Computed values

the gas-phase abstraction Ni(tmeda)Cl2 + Cl → Ni(CH3N(CH2)CH2CH2N(CH3)CH3)Cl2 + HCl, tmeda: tetramethylethylenediamine by PW6B95-D3(BJ)//ωB97X-D3(BJ) (remark: the same calculation in ωB97M-V missed its lab check on activation energies; spin-contaminated; part of the path wasn't followed, so the barrier may be higher; a lower saddle may exist) -> activation enthalpy at 298 K (from separated reactants, doublet path) 41.8 kJ/mol
gas-phase ligand exchange between Co(CH2CHCH2)(CO)3 and SiH2I2 to form CoI(CO)3 and SiH2ICH2CHCH2 by ωB97M-V//ωB97X-D3(BJ) (remark: not checked against measurements; part of the path wasn't followed, so the barrier may be higher) -> activation enthalpy at 298 K (from separated reactants, singlet path) 94.9 kJ/mol
the gas-phase protolysis Ti(CH3)Cl3 + HN(CH3)2 → Ti(N(CH3)2)(CH3)Cl2 + HCl by CCSD(T)//ωB97X-D3(BJ) (remark: the same calculation in ωB97M-V missed its lab check on activation energies; its basis overbinds saddles with such heavy atoms, so the barrier is probably too low) -> activation enthalpy at 298 K (from separated reactants, singlet path) 50.8 kJ/mol
gas-phase ligand exchange between MoF5 and SiH(CH3)3 to form MoHF4 and SiF(CH3)3 by ωB97M-V//ωB97X-D3(BJ) (ωB97X-V for some structures) (remark: not checked against measurements) -> activation enthalpy at 298 K (from separated reactants, doublet path) 6.0 kJ/mol
gas-phase protolysis SiH(N(CH3)2)3 + HCl → SiHCl(N(CH3)2)2 + HN(CH3)2 by ωB97M-V//ωB97X-D3(BJ) (remark: this method missed its lab check on activation energies) -> activation enthalpy at 298 K (from separated reactants, singlet path) 1.3 kJ/mol
protolytic elimination of HI from SiH2IOH + H2O to form SiH2(OH)2 in the gas phase by PW6B95-D3(BJ)//ωB97X-D3(BJ) (remark: the same calculation in ωB97M-V missed its lab check on activation energies) -> activation enthalpy at 298 K (from separated reactants, singlet path) 43.1 kJ/mol
gas-phase ligand exchange between SiHBr3 and SiH4 to form SiH2Br2 and SiH3Br by r2SCAN-D4//ωB97X-D3(BJ) (remark: not checked against measurements) -> activation enthalpy at 298 K (from separated reactants, singlet path) 173.2 kJ/mol
protolytic elimination of HCl from WO2Cl2 + PH3 to form WO2(PH2)Cl in the gas phase by r2SCAN-D4//ωB97X-D3(BJ) (remark: the same calculation in ωB97M-V missed its lab check on activation energies) -> activation enthalpy at 298 K (from separated reactants, singlet path) 104.5 kJ/mol
the gas-phase oxygen transfer Rh(hfac)(CO) + N2O → RhO(hfac)(CO) + N2, hfac: hexafluoroacetylacetonate by PW6B95-D3(BJ)//ωB97X-D3(BJ) (remark: the same calculation in ωB97M-V missed its lab check on activation energies; a far lower saddle may exist) -> activation enthalpy at 298 K (from separated reactants, triplet path) 116.3 kJ/mol
gas-phase ligand exchange between NbHF4 and SiH4 to form NbH2F3 and SiH3F by PW6B95-D3(BJ)//ωB97X-D3(BJ) (remark: not checked against measurements) -> activation enthalpy at 298 K (from separated reactants, singlet path) 68.1 kJ/mol
the gas-phase protolysis TiCpCl2F + HF → TiCpClF2 + HCl by CCSD(T)//ωB97X-D3(BJ) (remark: the same calculation in ωB97M-V missed its lab check on activation energies; its basis overbinds saddles with such heavy atoms, so the barrier is probably too low) -> activation enthalpy at 298 K (from separated reactants, singlet path) 31.9 kJ/mol
gas-phase abstraction Hf(N(CH3)2)3Cp + CH3 → Hf(CH3NCH2)(N(CH3)2)2Cp + CH4 by PBE0-D3(BJ)//ωB97X-D3(BJ) (remark: the same calculation in ωB97M-V missed its lab check on activation energies) -> activation enthalpy at 298 K (from separated reactants, doublet path) 12.7 kJ/mol
gas-phase reaction Hf(CH3O)(MeCp)2(CH3) + cyclo[CH2SiH2CH2SiH2] → Hf(CH2SiH2CH2SiH2(cyclo[CHCHCHCHC(CH3)]))(CH3O)(MeCp)(CH3), second reactant: a molecular model of a carbosilane ring of two Si; surface modeled: a low-k organosilicate by PBE0-D3(BJ)//ωB97X-D3(BJ) (remark: not checked against measurements; another of the model's groups binds in the highest saddle, which may lie too low) -> activation enthalpy at 298 K (from separated reactants, singlet path) 185.5 kJ/mol
the gas-phase protolysis Ti(N(CH3)2)2Cl2 + CH3OH → Ti(N(CH3)2)2(CH3O)Cl + HCl by ωB97M-V//ωB97X-D3(BJ) (remark: this method missed its lab check on activation energies; the saddle lies below the separated products) -> activation enthalpy at 298 K (from separated reactants, singlet path) 14.1 kJ/mol
protolytic elimination of H2 from RhH(PF3)4 + HCl to form RhCl(PF3)4 in the gas phase by r2SCAN-D4//ωB97X-D3(BJ) (remark: the same calculation in ωB97M-V missed its lab check on activation energies) -> activation enthalpy at 298 K (from separated reactants, singlet path) 123.5 kJ/mol
protolytic elimination of HCl from GeCl4 + CH3C(O)OH to form GeCl3OC(CH3)(O) in the gas phase by PW6B95-D3(BJ)//ωB97X-D3(BJ) (remark: the same calculation in ωB97M-V missed its lab check on activation energies) -> activation enthalpy at 298 K (from separated reactants, singlet path) 62.5 kJ/mol
gas-phase abstraction Ru(PhEt)(chd) + F → Ru(cyclo[C(CHCH3)CHCHCHCHCH])(chd) + HF, PhEt: ethylbenzene, chd: 1,3-cyclohexadiene by ωB97M-V//ωB97X-D3(BJ) (remark: this method missed its lab check on activation energies) -> activation enthalpy at 298 K (from separated reactants, doublet path) -173.2 kJ/mol
protolytic elimination of HCl from WO2Cl2 + CH3CH2OH to form WO2(CH3CH2O)Cl in the gas phase by ωB97M-V//ωB97X-D3(BJ) (remark: this method missed its lab check on activation energies) -> activation enthalpy at 298 K (from separated reactants, singlet path) 12.6 kJ/mol
protolytic elimination of CH4 from SiCl(CH3)(OCH3)2 + CH3OH to form SiCl(OCH3)3 in the gas phase by ωB97M-V//ωB97X-D3(BJ) (remark: this method missed its lab check on activation energies) -> activation enthalpy at 298 K (from separated reactants, singlet path) 152.6 kJ/mol
gas-phase ligand exchange between WOF4 and GeH4 to form WH(O)F3 and GeH3F by ωB97M-V//ωB97X-D3(BJ) (remark: not checked against measurements) -> activation enthalpy at 298 K (from separated reactants, singlet path) 103.0 kJ/mol
the gas-phase silylation Co(CH2CHCH2)(CO)3 + Si2Cl6 → Co(SiCl3)(CO)3 + SiCl3CH2CHCH2 by PBE0-D3(BJ)//ωB97X-D3(BJ) (remark: not checked against measurements; part of the path wasn't followed, so the barrier may be higher) -> activation enthalpy at 298 K (from separated reactants, singlet path) 160.6 kJ/mol
gas-phase silylation reaction Nb(CH3)3Cl2 + Si2H6 → Nb(SiH3)(CH3)2Cl2 + SiH3CH3 by PW6B95-D3(BJ)//ωB97X-D3(BJ) (remark: not checked against measurements) -> activation enthalpy at 298 K (from separated reactants, singlet path) 99.2 kJ/mol
protolytic elimination of HBr from SiBr4 + CH3CH(CH3)OH to form SiBr3OCH(CH3)2 in the gas phase by ωB97M-V//ωB97X-D3(BJ) (remark: this method missed its lab check on activation energies; part of the path wasn't followed, so the barrier may be higher) -> activation enthalpy at 298 K (from separated reactants, singlet path) 43.3 kJ/mol
protolytic elimination of HCl from HfCl4 + HBr to form HfBrCl3 in the gas phase by r2SCAN-D4//ωB97X-D3(BJ) (remark: the same calculation in ωB97M-V missed its lab check on activation energies) -> activation enthalpy at 298 K (from separated reactants, singlet path) 8.3 kJ/mol